Calculated properties

compound; space group; system; method; remark; result
low-density a-InGaZnO4 (ρ = 5.24 g/cm³); -; "O atom (bonded to 3 In; 3.34 Å from the defect) at interstitial H (charge -1; as H on metal; nearest metals Ga at 1.6 Å, Zn at 1.7 Å, In at 3.3 Å, Ga at 3.4 Å and In at 3.4 Å)"; DFT (r2SCAN); "such values missed their lab check; a learned potential made the glass; usually not the lowest form at this charge"; "NQCC C_Q for ¹⁷O 5.00 MHz; EFG asymmetry parameter η 0.23"
Σ57 (227)[1-10] symmetric tilt grain boundary in fcc Rh; -; -; DFT (PBEsol); the same calculation in r2SCAN missed its lab check; specific grain boundary energy 1.278 J/m²
free-standing (-111) slab of monoclinic (P21/c) ZrO2 with 5 cation layers; -; with 4 HF taken up on each face per 44 Å² cell; one-shot HSE06 on r2SCAN+rVV10 orbitals and geometries; not checked against measurements; "surface formation energy (mean of both faces, relative to the crystal and free HF at 0 K) -0.9 J/m²; relative energy (references: bulk monoclinic P21/c and free HF, 0 K) -259.9 meV per cation; ΔE_ads per HF vs. the bare slab (exothermic if negative) -1.372 eV"
amorphous TiO2 surface bearing 4.1 OH groups per nm²; -; "reaction [C5H5N]H* + HfCl4 → [C5H5N]HfCl3* + HCl at a full inhibitor layer of pyridine (bound by pyridine + H* → C5H6N*; 1.4 per nm²), 1.46 nm² cell, gas at 10 Pa"; transition-state theory on HSE06-D3(BJ)//r2SCAN+rVV10; "not checked against measurements; a lower path may exist; an unconfirmed saddle; one patch of a glass that a learned potential made; the reference layer relaxed to a lower form; with estimated vibrations"; log10(k/s⁻¹) from the adsorbed state at 250 °C -3.0
amorphous In-Ga mixed oxide with a molar In-to-Ga ratio of 1:2; -; "Ga atom (neighbours O at 1.82, 1.87 and 1.90 Å; nearest metal Ga at 3.11 Å; 1.67 Å from the defect) with the most spin in its sphere at an O vacancy (charge +1; the missing O was bonded to 1 In and 2 Ga; nearest metals Ga at 1.7 Å, In at 2.1 Å, Ga at 2.5 Å, In at 3.1 Å and Ga at 3.6 Å)"; LAK on r2SCAN geometries; "a learned potential made the glass; this form is never the stable one in HSE06"; "site-projected s spin magnetisation (PAW sphere) 0.072 electrons; p-electron spin moment of the atom within its PAW sphere 0.085 electrons; d-projected spin population within the atomic PAW sphere 0.007 electrons"
amorphous In-Zn mixed oxide with a molar In-to-Zn ratio of 1:3; -; "O atom (of a hydroxyl; neighbours Zn at 1.98 Å (which has 4 O), In at 2.28 Å (5 O); H at 0.987 Å; 0.99 Å from the defect) at interstitial H (charge +1; as a hydroxyl; nearest metals Zn at 2.3 Å, In at 2.7 Å, Zn at 2.7 Å, Zn at 2.8 Å and In at 2.8 Å)"; LAK on r2SCAN geometries; "such values missed their lab check; a learned potential made the glass"; "NQCC C_Q for ¹⁷O -5.10 MHz; EFG asymmetry parameter η 0.29"
*Al(CH3)3Cl → *Al(CH3)2Cl + *CH3 on the Al-terminated (110) facet of Al3Ta; -; -; r2SCAN+rVV10//rev-vdW-DF2; this method puts whole depositions too far uphill; reaction energy for separately adsorbed reactants and products -0.75 eV
a Si dangling bond (backed by two Si and one O) near the interface of SiO2 on Si(001); -; 1.2 Å into the Si from interface 1, total charge 0, reaction: Si-H + H′2 → Si-H′ + HH′; RPBE; "one path at one site in one model; the same calculation in HSE06 missed its lab check"; "energy of the reaction's starting structure, taking the isolated uncharged passivated site plus H2 in vacuum as zero 0.09 eV; ΔETS relative to a lone neutral passivated DB and H2 gas 2.24 eV; relative energy of the final state (zero = neutral passivated site alone + H2 gas) 0.90 eV"
4H-SiC; P63mc; Rh on Si's site, on the hexagonal site of Si, net spin 2 μB at charge -1 and 3 μB at charge -2; DFT (r2SCAN); such values missed their lab check; "Franck–Condon relaxation energy in charge state -1 after a vertical transition from charge state -2 0.27 eV; Huang-Rhys parameter for charge state -1, from the relaxed geometry of charge state -2 3.5; effective phonon frequency ħΩ for charge state -1 in the -1/-2 configuration coordinate diagram 66 meV; Franck–Condon relaxation energy in charge state -2 after a vertical transition from charge state -1 0.28 eV; Huang-Rhys parameter for charge state -2, from the relaxed geometry of charge state -1 3.5; effective phonon frequency ħΩ for charge state -2 in the -1/-2 configuration coordinate diagram 68 meV"
gaseous TeCl(SMe); -; name: chloro(methanethiolato)tellurium; ωB97X-D3(BJ); -; "Te-Cl internuclear distance 2.340 angstrom; Te-S internuclear distance 2.314 angstrom; bond angle ∠(Cl–Te–S) 100 °"
single Ag adatom on substrate-free graphene with a Stone-Wales defect; -; -; rev-vdW-DF2 on r2SCAN+rVV10 geometries; "the same calculation in r2SCAN+rVV10 missed its lab check; the atom heals the defect"; "ETS − E_free atom for penetration through the sheet 5.24 eV; ETS for penetration vs. adatom on the pristine sheet 5.41 eV"
bare Al(111) slab; -; recoil ejection of Al from the surface, kick 50° from the outward normal at a random open azimuth to the Al atom, which has 9 Al-Al bonds to the surface and is outermost, 0.83 nm² cell at 0 K, one trajectory after a recoil of 6.658 eV; r2SCAN molecular dynamics; -; "peak pull-back force F_max(Al) 1.18 eV/Å; outward z-displacement of Al at max. force 2.76 angstrom; exit angle relative to the surface normal as the aluminum breaks free 51 °; parallel kinetic energy E∥ of Al on clearing the surface 0.73 eV; substrate kinetic energy as the aluminum atom escapes from the surface 0.73 eV; greatest atomic displacement in the substrate at the instant the recoiling Al escapes 0.46 angstrom"
gas-phase EI fragmentation TaCl4I + e⁻ → [TaCl4]⁺ + I + 2e⁻; -; -; ωB97M-V//ωB97X-D3(BJ); not checked against measurements; reaction threshold energy from thermochemistry at 0 K 9.18 eV
wurtzite GaN; P63mc; Sb on Ga's site, with the pure elements as reservoirs; hybrid DFT (HSE06); not checked against measurements; "ΔHf (EF = E_VBM + Eg/2) 2.98 eV; lowest-formation-energy charge state at midgap 2 e; charge-state +2 formation energy (EF at the VB maximum) -0.23 eV; charge-state +1 formation energy (EF at the VB maximum) 2.42 eV; charge-state 0 formation energy (EF at the VB maximum) 5.14 eV"
α-quartz silica; P3_221, #154; complex formed by an O vacancy and a substitutional P impurity at the Si site, net spin 1 μB at charge 0 and 0 μB at charge -1, in a metastable form at charge -1; HISS; such values missed their lab check; "photon energy of vertical emission on electron capture at charge 0, if radiative 0.35 eV; vertical photoionization energy for electron emission from charge state -1 3.41 eV; vertical photoluminescence energy for hole capture at charge -1 5.57 eV; E_abs for hole photoemission to the valence band from q = 0 (vertical) 8.63 eV"
SrMg2Pd; Cmcm, #63; r2SCAN structure, axes a < c < b; r2SCAN+SOC; -; Sharvin conductance per unit area through the (111) plane 0.495 ×10¹⁵ S/m²